* monoclinic gallium oxide, Pb at the Ga position (PbGa), charge state 0, total spin 1/2, Ga site with CN = 6 (avg. Ga–O 2.00 Å), point group ≈ Cs: DD-PBE0 on HSE06 geometries (remark: this charge is never the stable one) total spin population on the Ga atoms 0.02 electrons, total spin population on the O atoms 0.68 electrons, total spin population on the Pb atoms 0.30 electrons
* TiSi(210) slab with one Ge atom substituted at the Si site 3.4 Å below its Si/Ti-terminated surface, a > c > b: RPBE on rescaled rev-vdW-DF2 geometries (remark: the same calculation in rev-vdW-DF2 missed its lab check on pure metals) substitutional formation energy E_form (Ge supplied by solid germanium, Si removed to solid silicon) 0.50 eV, solute segregation energy (zero at the corresponding site 5.0 Å deep, negative where this site is more stable) 0.03 eV
* B substituting for Si at the Σ9 (221)[1-10] symmetric tilt grain boundary of fluorite CoSi2, 2.36 solutes per nm² of boundary: DFT (r2SCAN) nearest-neighbor B-Co distance (shortest) 2.02 Å, nearest-neighbor B-Si distance (shortest) 2.11 Å, Bader charge of the B solute -0.61 e, normal expansion relative to the clean grain boundary -0.12 Å
* Ni-segregated Ru(0001)/α-quartz SiO2(0001) coincidence interface, O-terminated, most stable solute position, Γ = 1/0.82 atoms/nm², 13:4 interface supercell, twisted by 13.9°, SiO2 lattice strained -0.9% and -0.9%: DFT (r2SCAN) (remark: an idealized interface, with no sites tried inside the SiO2) d_min(Ni-O) at the Ni solute 1.91 Å, d_min(Ni-Ru) at the Ni solute 2.44 Å, Bader charge of the Ni solute 0.97 e, local magnetic moment of the Ni solute from Hirshfeld analysis 1.09 μB, Ni solute Voronoi volume 11.5 Å3
* 3C-SiC (F-43m) with Tl on 3.12% of the C sites (1.5×10²¹ cm⁻³), periodic array of neutral dopants, at the undoped r2SCAN lattice, no spin-orbit coupling: TASK on r2SCAN geometries (remark: not checked against measurements; the conduction band edge is ill-defined) shift due to doping of the lowest-lying minority-spin state of the split conduction band minimum (CBM) -0.456 eV, spectral weight carried by the lowest level split from the bottom of the conduction band, for minority spin 30 %, doping-induced shift of the second-lowest level of the split conduction band edge (minority spin) 0.240 eV, minority-spin spectral weight of the second-lowest CBM sublevel 63 %
* Cu(CH3C(O)CHC(CH2)O)* → Cu* + CH3C(O)CHC(CH2)O* at the Al/Cu-terminated η2-CuAl(001) surface, with axes labelled so that b < c < a: r2SCAN+rVV10//rev-vdW-DF2 (remark: the same calculation in rev-vdW-DF2 missed its lab check) forward barrier E_a,fwd, referenced to the adsorbed reactant 0.95 eV
* the (32-51) twin boundary in hcp Zr: DFT (r2SCAN) d_min(Zr-Zr) 2.80 Å
* RuSi (ruthenium monosilicide) (Pm-3m, cubic), solute Cr atoms, rich limits from the elemental reference phases or the onset of spontaneous vacancy formation, neglecting secondary compound phases: RPBE on r2SCAN geometries (remark: the same calculation in r2SCAN missed its lab check) Q (V_Si mechanism, equilibrium, Ru-rich, from the most stable site) 3.75 eV, equilibrium activation energy Q for diffusion via Si vacancies in the Si-rich limit, measured from its lowest-energy site 5.17 eV
* ligand-exchange pathway from Sn(C2H5)Cl3 + Zn(C2H5)2 to Sn(C2H5)2Cl2 + Zn(C2H5)Cl in the gas phase: transition-state theory with Eckart tunneling on r2SCAN-D4//ωB97X-D3(BJ) (remark: not checked against measurements) log₁₀ of the rate coefficient in cm³ molecule⁻¹ s⁻¹ at 100 °C in the high-pressure limit -18.7, log₁₀ of the rate coefficient in cm³ molecule⁻¹ s⁻¹ at 200 °C in the high-pressure limit -18.2, log₁₀ of the rate coefficient in cm³ molecule⁻¹ s⁻¹ at 300 °C in the high-pressure limit -17.9, log₁₀ of the rate coefficient in cm³ molecule⁻¹ s⁻¹ at 400 °C in the high-pressure limit -17.7
* interstitial Mn in a-SiCN:H with 39 at.% H, ensemble mean over amorphous models, lowest-energy site in each: DD-PBE0 on r2SCAN geometries (remark: not checked against measurements; the glass is a bond-switching model) ε(+2/0) − E_v 2.28 eV
* near-interface H interstitial at Al2SiO5 on GaN(0001), Al2SiO5/GaN(000-1) (N face) interface 2, 0.3 Å into the GaN, 1 N bonded at q = +1, 1 Si bonded at q = -1: TASK (remark: one site in one model; shallow levels aren't counted) equilibrium trap charge state with the Fermi level at E_v of GaN 1 e, lowest-energy charge state with the Fermi level at the GaN CBM -1 e
* amorphous In-Ga-Zn oxide (In:Ga:Zn = 3:2:1), O atom (bonded to 1 In, 1 Ga and 1 Zn at 1.83 to 2.15 Å) (the lower in coupling of 2 such), defect-free, quenched sample 7: LAK on r2SCAN geometries (remark: such values missed their lab check; a learned potential made the glass) ¹⁷O quadrupole coupling constant (C_Q) 4.22 MHz